DFT results

The reaction HfCl4 → HfCl3* + Cl* at a full inhibitor layer of methanesulfonic acid (bound by MeSO3H → CH3SO3* + ½ H2; 5.7 per nm²), less one molecule per cell, on bare Ru(0001) (1.57 nm² cell, gas at 10 Pa) was studied in transition-state theory on r2SCAN+rVV10 (remark: not checked against measurements; a lower path may exist; an inhibitor lifts off the surface, over an unknown barrier; from a constrained structure, not a true saddle; includes a rearrangement of the surface; the inhibitors move aside, over an unknown barrier; the top may be a constrained point on the way into the layer; with estimated vibrations), where its log10 of the prefactor of the reaction from the adsorbed state in s⁻¹ at 250 °C equals 13.2 and its decadic logarithm of the rate coefficient in s⁻¹ for reaction out of the adsorbed state at 250 °C equals 1.1.
Within transition-state theory on r2SCAN+rVV10, the reaction [C8H18O3P]* + Mo(CO)6 → [C8H18O3P]Mo(CO)5* + CO at a full inhibitor layer of octylphosphonic acid (bound by OctPO3H2 → PC8H18O3* + ½ H2; 5.9 per nm²), less one molecule per cell, on Mo(110) (clean surface) (A = 1.54 nm², P = 10 Pa) (remark: not checked against measurements; from a constrained structure, not a true saddle; the reference layer relaxed to a lower form; with estimated vibrations) is found to have a log10 of the prefactor of the reaction from the adsorbed state in s⁻¹ at 250 °C of 9.0 and a decadic logarithm of the rate coefficient in s⁻¹ for reaction out of the adsorbed state at 250 °C of -45.1.
Within transition-state theory on r2SCAN+rVV10, the reaction GaCl3 → GaCl2* + Cl* at a full inhibitor layer of (dimethylamino)trimethylsilane (bound by SiMe3(NMe2) + H* → SiC3H9* + C2H7N; 2.5 per nm²) on amorphous HfO2 with 6.7 OH per nm² (1.19 nm² cell, gas at 10 Pa) (remark: not checked against measurements; one patch of a glass that a learned potential made; with estimated vibrations) is found to have a log10 of the prefactor of the reaction from the adsorbed state in s⁻¹ at 250 °C of 13.1 and a decadic logarithm of the rate coefficient in s⁻¹ for reaction out of the adsorbed state at 250 °C of 0.8.
The reaction [C5H4N]* + Ru(chd)(CO)3 → [C5H4N]Ru(chd)(CO)2* + CO (Ru(chd)(CO)3 = tricarbonyl(1,3-cyclohexadiene)ruthenium) at a full inhibitor layer of pyridine (bound by pyridine → C5H4N* + ½ H2; 4.7 per nm²), less one molecule per cell, on Cu(111) (clean surface) (A = 1.48 nm², P = 10 Pa) was studied in transition-state theory on r2SCAN+rVV10 (remark: not checked against measurements; from a constrained structure, not a true saddle; with estimated vibrations), where its log10 of the prefactor of the reaction from the adsorbed state in s⁻¹ at 250 °C equals 14.1 and its decadic logarithm of the rate coefficient in s⁻¹ for reaction out of the adsorbed state at 250 °C equals -17.8.
The reaction [C8H17S]* + MoCl5 → Cl* + [C8H17S]MoCl4* at a full inhibitor layer of 1-octanethiol (bound by OctSH → C8H17S* + ½ H2; 6.1 per nm²), less one molecule per cell, on W(110) (clean surface) (A = 1.48 nm², P = 10 Pa) was studied in transition-state theory on r2SCAN+rVV10 (remark: not checked against measurements; from a constrained structure, not a true saddle; the adsorbed precursor is ionized, so this holds only at about one per cell; the top may be a constrained point on the way into the layer; with estimated vibrations), where its log10 of the prefactor of the reaction from the adsorbed state in s⁻¹ at 400 °C equals 12.2 and its decadic logarithm of the rate coefficient in s⁻¹ for reaction out of the adsorbed state at 400 °C equals 7.6.
The reaction [C4H7O]* + Ru(tmm)(CO)3 → [C4H7O]Ru(tmm)(CO)2* + CO (Ru(tmm)(CO)3 = tricarbonyl(trimethylenemethane)ruthenium) at a full inhibitor layer of butanal (bound by butanal → C4H7O* + ½ H2; 6.1 per nm²) on Co(0001) (clean surface) (A = 1.47 nm², P = 10 Pa) was studied in transition-state theory on r2SCAN+rVV10 (remark: not checked against measurements; from a constrained structure, not a true saddle; with estimated vibrations), where its log10 of the prefactor of the reaction from the adsorbed state in s⁻¹ at 250 °C equals 12.5 and its decadic logarithm of the rate coefficient in s⁻¹ for reaction out of the adsorbed state at 250 °C equals -50.1.
Within transition-state theory on r2SCAN+rVV10, the reaction MoOCl4 → MoOCl3* + Cl* (opening one of the surface's Si-Ge bonds) on Si0.5Ge0.5(100), with OH on each dimer's Si and H on its Ge, on alternate sides of the row (1.22 nm² cell, gas at 10 Pa) (remark: this method missed its lab check on sticking probabilities; a lower path may exist; an electron probably moves on adsorption; one random arrangement of the alloy; the saddle covers only part of the step; the saddle may be that of another motion; with estimated vibrations) is found to have a log10 of the prefactor of the reaction from the adsorbed state in s⁻¹ at 250 °C of 12.1 and a decadic logarithm of the rate coefficient in s⁻¹ for reaction out of the adsorbed state at 250 °C of 0.0.
The reaction O-[C3H9Si]* + Hf(NMe2)4 → O-Hf(NMe2)3* + [C3H9Si]NMe2 (Hf(NMe2)4 = tetrakis(dimethylamido)hafnium) at a full inhibitor layer of (dimethylamino)trimethylsilane (bound by SiMe3(NMe2) + H* → SiC3H9* + C2H7N; 2.5 per nm²), less one molecule per cell, on amorphous Si2N2O with 1.7 NH2, 3.4 OH and 3.4 NH per nm² (1.18 nm² cell, gas at 10 Pa) was studied in transition-state theory on r2SCAN+rVV10 (remark: not checked against measurements; from a constrained structure, not a true saddle; its edge-sharing tetrahedra may be unusually reactive; one patch of a glass that a learned potential made; the slab has a lower form; with estimated vibrations), where its log10 of the prefactor of the reaction from the adsorbed state in s⁻¹ at 250 °C equals 8.5 and its decadic logarithm of the rate coefficient in s⁻¹ for reaction out of the adsorbed state at 250 °C equals -15.1.
Within transition-state theory on r2SCAN+rVV10, the reaction Hf(NMe2)4 → Hf(NMe2)3* + NMe2* (Hf(NMe2)4 = tetrakis(dimethylamido)hafnium) at a full inhibitor layer of 3-hexyne (bound by hexyne → C6H9* + ½ H2; 3.2 per nm²), less one molecule per cell, on clean c-TaN(100), distorted (A = 1.54 nm², P = 10 Pa) (remark: not checked against measurements; from a constrained structure, not a true saddle; its electronic state is in doubt; the ideal slab's distortion is peculiar to this cell; with estimated vibrations) is found to have a log10 of the prefactor of the reaction from the adsorbed state in s⁻¹ at 250 °C of 8.4 and a decadic logarithm of the rate coefficient in s⁻¹ for reaction out of the adsorbed state at 250 °C of -5.1.
The reaction [C6H6N]* + Ru(tmm)(CO)3 → [C6H6N]Ru(tmm)(CO)2* + CO (Ru(tmm)(CO)3 = tricarbonyl(trimethylenemethane)ruthenium) at a full inhibitor layer of aniline (bound by aniline → C6H6N* + H*; 2.7 per nm²), less one molecule per cell, on bare amorphous Al2O3 (1.11 nm² cell, gas at 10 Pa) was studied in transition-state theory on r2SCAN+rVV10 (remark: not checked against measurements; from a constrained structure, not a true saddle; one patch of a glass that a learned potential made; with estimated vibrations), where its log10 of the prefactor of the reaction from the adsorbed state in s⁻¹ at 250 °C equals 14.1 and its decadic logarithm of the rate coefficient in s⁻¹ for reaction out of the adsorbed state at 250 °C equals -11.5.
The reaction O-[C10H23Si]* + HfCl4 → O-HfCl3* + [C10H23Si]Cl at a full inhibitor layer of (dimethylamino)dimethyl(octyl)silane (bound by SiMe2(nOct)(NMe2) + H* → SiC10H23* + C2H7N; 2.8 per nm²) on amorphous SiO$_{2}$ with 4.1 OH/nm² (A = 1.45 nm², P = 10 Pa) was studied in transition-state theory on r2SCAN+rVV10 (remark: not checked against measurements; an unconfirmed saddle; one patch of a glass that a learned potential made; the slab has a lower form; with estimated vibrations), where its log10 of the prefactor of the reaction from the adsorbed state in s⁻¹ at 250 °C equals 11.6 and its decadic logarithm of the rate coefficient in s⁻¹ for reaction out of the adsorbed state at 250 °C equals -9.1.
The reaction Mo(CO)6 → MoC6O6* (in which its C bonds to the surface's N) on bare TiN(100) surface (A = 1.16 nm², P = 10 Pa) was studied in transition-state theory on r2SCAN+rVV10 (remark: this method missed its lab check on sticking probabilities; with estimated vibrations), where its log10 of the prefactor of the reaction from the adsorbed state in s⁻¹ at 250 °C equals 13.0 and its decadic logarithm of the rate coefficient in s⁻¹ for reaction out of the adsorbed state at 250 °C equals 5.6.
The reaction O-H* + RuCpEt(CO)2 → O-Ru(C5H5)(CO)2* + C2H6 (RuCpEt(CO)2 = dicarbonyl(cyclopentadienyl)(ethyl)ruthenium) on (0001) surface of wurtzite CoO bearing 5.7 bridging OH groups per square nanometre, representing cobalt native oxide (A = 1.40 nm², P = 10 Pa) was studied in transition-state theory on r2SCAN+rVV10 (remark: this method missed its lab check on sticking probabilities; with estimated vibrations), where its log10 of the prefactor of the reaction from the adsorbed state in s⁻¹ at 250 °C equals 11.9 and its decadic logarithm of the rate coefficient in s⁻¹ for reaction out of the adsorbed state at 250 °C equals -3.2.
Within transition-state theory on r2SCAN+rVV10, the reaction Mo(NMe2)4 → Mo(NMe2)3* + NMe2* (Mo(NMe2)4 = tetrakis(dimethylamido)molybdenum) on W native oxide, modeled as a-WO$_{3}$ with 4.1 OH/nm² (A = 1.46 nm², P = 10 Pa) (remark: this method missed its lab check on sticking probabilities; from a constrained structure, not a true saddle; its electronic state is in doubt; one patch of a glass that a learned potential made; with estimated vibrations) is found to have a log10 of the prefactor of the reaction from the adsorbed state in s⁻¹ at 250 °C of 14.3 and a decadic logarithm of the rate coefficient in s⁻¹ for reaction out of the adsorbed state at 250 °C of 9.9.
The reaction Ru(chd)(CO)2* + H2 → RuH(CO)2(chd·H)* (and then RuC8H10O2 leaves to the gas) on β-Si3N4(0001) with 6.0 OH and 6.0 NH per nm², carrying the product of Ru(chd)(CO)3 → Ru(chd)(CO)2* + CO (A = 1.50 nm², P = 10 Pa) was studied in transition-state theory on r2SCAN+rVV10 (remark: not checked against measurements; a higher saddle may lie on the way; a lower path may exist; an unconfirmed saddle; the adsorbed and transition states count from slightly different forms of the surface; the reference surface relaxed to a lower form; the saddle may be that of another motion; the slab has a lower form; with estimated vibrations), where its log10 of the prefactor of the reaction from the adsorbed state in s⁻¹ at 250 °C equals 11.0 and its decadic logarithm of the rate coefficient in s⁻¹ for reaction out of the adsorbed state at 250 °C equals 1.3.
Within transition-state theory on r2SCAN+rVV10, the reaction O-[C4H12NSi]* + MoO2Cl2 → O-MoOCl2(O[C4H12NSi])* at a full inhibitor layer of bis(dimethylamino)dimethylsilane (bound by SiMe2(NMe2)2 + H* → SiC4H12N* + C2H7N; 2.0 per nm²) on amorphous MoO$_{3}$, OH coverage 4.1 nm⁻² (native MoOx model) (A = 1.46 nm², P = 10 Pa) (remark: not checked against measurements; one patch of a glass that a learned potential made; with estimated vibrations) is found to have a log10 of the prefactor of the reaction from the adsorbed state in s⁻¹ at 400 °C of 13.2 and a decadic logarithm of the rate coefficient in s⁻¹ for reaction out of the adsorbed state at 400 °C of 0.8.